According to r2SCAN+rVV10, a neutral Hg vacancy (VHg) in ordered Hg₀.₂₅Zn₀.₇₅Se (#31) (Hg-rich chemical potentials) has a unrelaxed formation energy of 2.87 eV and a change of net moment of 0.0 μB.
At the r2SCAN with HSE06 band edges level, the Ni self-interstitial (Niᵢ) in 2H-BaNiO₃ (#194) shows a zero phonon line (hole capture at charge +1) of 1.95 eV, a relaxation energy (hole capture at charge +1) of 0.47 eV, a mean phonon energy (hole capture at charge +1) of 56 meV, a lower bound on the Huang Rhys factor (hole capture at charge +1) of 8.4, a classical barrier to nonradiative capture (hole capture at charge +1) of 1.18 eV and an emission peak if radiative (hole capture at charge +1) of 1.49 eV.
According to r2SCAN meta-GGA, the (100) surface of Ba3Sc2O5F2 (I4/mmm) (ending in Ba3Sc2O5F2 over Ba3Sc2O5F2) has a calculated gap at face of 2.96 eV.
At the r2SCAN+rVV10 with HSE06 band edges level, BaGe₂As₂ (#105) shows a p type limit above valence band of -0.64 eV and a n type limit below conduction band of -0.08 eV.
At the HSE06 hybrid DFT level, AuAlSe₂(100) surface (#84) (top layer half a plane of Au, then Se, from the bulk band edges) shows an ionization potential of 6.33 eV.
According to r2SCAN with HSE06 band edges, a Ti-for-Ta substitution (TiTa) in BiTaO₄ (#52) (growth conditions most conducive to defect formation) (remark: further charges may be stable) has a formation energy with Fermi level in mid gap of 0.27 eV.
At the r2SCAN with HSE06 band edges level, a N-for-O substitution (NO) in RbZn₄(BO₃)₃ (#13) (Wyckoff position 4g (0.27, 0.3, 0.04), chemical potential limit giving the lowest defect formation energy) shows a formation energy with Fermi level in mid gap of 2.29 eV.
According to r2SCAN+rVV10, AgMg₂GaTe₄(101) surface (#121) (top layer half a plane of Ag, then Te, from the bulk band edges) has an electron affinity of 3.76 eV.
According to r2SCAN meta-GGA, Co₅Ge₃(001) surface (#65) (top layer Co₃Ge, then Co₂Ge₂) has a work function of 4.85 eV.
At the r2SCAN meta-GGA level, Pr₂AuP₃(001) surface (#62) (top layer PrP, then Au) shows an outer atoms move out from slab middle (P) of 0.07 Å and an outer atoms move out from slab middle (Pr) of -0.26 Å.
At the r2SCAN with HSE06 band edges level, an O vacancy (VO) in PtIn₆Ge₂O₉ (#225) (4b lattice site, (x, y, z) = (0.5, 0.5, 0.5), growth limit where this defect forms most easily) (remark: further charges may be stable) shows a formation energy with Fermi level in mid gap of 0.52 eV.
At the HSE06 hybrid DFT level, antisite Te on the Sb sublattice (TeSb) in Sb₂TeSe₂ (#160) (position 3a, x/a = 0, y/b = 0, z/c = 0) shows a transition level above valence band (+1/0) of 0.64 eV and a transition level below conduction band (+1/0) of 0.00 eV.
According to r2SCAN meta-GGA, YSc₃O(101̄) surface (#14) (top layer Sc, then YSc₂O) has an outer atoms move out from slab middle (Sc) of -0.05 Å.
According to r2SCAN with HSE06 band edges, a K-for-Ba substitution (KBa) in Ba₂MgSi₂O₇ (#113) (remark: further charges may be stable) has an emission width at 300 K (electron capture at charge 0) of 0.74 eV.
According to r2SCAN with HSE06 band edges, antisite Ta on the Y sublattice (TaY) in Sr₂YTaO₆ (#14) (remark: further charges may be stable) has a unpaired electrons (charge +2) of 0.00 and a unpaired electrons (charge +1) of 1.
At the r2SCAN meta-GGA level, a neutral S vacancy in Ca2SiS4 (Pnma) (site 4c at 0.05 0.25 0.72, S-rich) shows a unrelaxed formation energy of 3.86 eV and a change of net moment of 0.0 μB.
According to r2SCAN with HSE06 band edges, interstitial Te in Sc6TeO12 (R-3) (remark: further charges may be stable) has a transition level above valence band (+6/+4) of 2.02 eV, a transition level below conduction band (+6/+4) of 3.39 eV, a transition level above valence band (+4/+2) of 2.48 eV and a transition level below conduction band (+4/+2) of 2.92 eV.
According to r2SCAN+rVV10 with HSE06 band edges, a F-for-S substitution (FS) in SnGeS₃ (#14) (4e position (0.05, 0.68, 0.92), grown under conditions most conducive to this defect) has a formation energy with Fermi level in mid gap of 0.54 eV.
At the r2SCAN meta-GGA level, Rb₂O₂(101) surface (#71) (top layer Rb, then 2 O) (remark: The ionisation energy lies outside the usual range, so it may be wrong) shows an outer atoms move out from slab middle (Rb) of -0.05 Å.
At the r2SCAN meta-GGA level, an excess electron self-trapped as a small polaron in ordered Hf₀.₂₅Zr₀.₇₅O₂ (#121) shows a trapping energy of 0.31 eV, a level below conduction band of 1.25 eV and a distortion energy of 0.94 eV.
According to r2SCAN meta-GGA, LaCo₂Ge₂(103) surface (#139) (top layer Co, then Ge) has a surface energy of 1.14 J/m².
According to r2SCAN meta-GGA, a neutral B vacancy (VB) in URuB₄ (#65) (4j site at (0, 0.41, 0.5), B-rich conditions) has a formation energy of 1.69 eV.
At the r2SCAN+rVV10 level, HgCdTeSe(0001) surface (#160) (top layer half a plane of Hg, then Te) shows a work function of 5.48 eV.
At the r2SCAN with HSE06 band edges level, interstitial W in diamond cubic Si (Fd-3m) shows a unpaired electrons (charge +1) of 1 and a unpaired electrons (charge 0) of 0.00.
According to r2SCAN with HSE06 band edges, the O self-interstitial (Oᵢ) in CsScMo₂O₈ (#164) has a zero phonon line (hole capture at charge -1) of 3.34 eV and a relaxation energy (hole capture at charge -1) of 2.46 eV.
At the r2SCAN with HSE06 band edges level, Al on Zn's site in Zn2Ge2As3P (C2) (in the growth that favours it most) shows a formation energy with Fermi level in mid gap of 0.55 eV.
At the DD-RSH-CAM level, interstitial H in Ba5SnTe6 (C2/m) shows a transition level above valence band (+1/-1) of 1.32 eV and a transition level below conduction band (+1/-1) of 1.23 eV.
At the PBE0 level, the Ga-N pair (GaZn–NO) in InGaZnO₄ (#10) (ordered alloy phase) (remark: Ga_Zn–N_O(+4) may not be converged; the host may rearrange around N_O(+3); N_O(+3) may not be converged) shows a binding energy (positive if they attract) (Ga_Zn(+1) + N_O(+3) → Ga_Zn–N_O(+4)) of -1.27 eV.
At the r2SCAN+rVV10 with HSE06 band edges level, a Se-for-Br substitution (SeBr) in ordered MgBr₀.₅Cl₁.₅ (#166) (remark: further charges may be stable) shows an emission width at 300 K (electron capture at charge 0) of 0.56 eV.
At the r2SCAN meta-GGA level, a randomly substituted solid solution of Ga₀.₇₃₃Mo₀.₂₆₇As (#216) shows a volume of 23.1 Å³ per atom.
According to r2SCAN+rVV10 with HSE06 band edges, a Li interstitial defect (Liᵢ) in AuPS₄ (#2) (remark: further charges may be stable) has a unpaired electrons (charge +1) of 0.00 and a unpaired electrons (charge 0) of 1.
At the r2SCAN meta-GGA level, an isolated Ga impurity in Hf₃Si₂ (#127) (remark: it replaces Si; with a chemical potential of -1.33 eV for the replaced atom) shows a heat of solution from its element of -0.55 eV.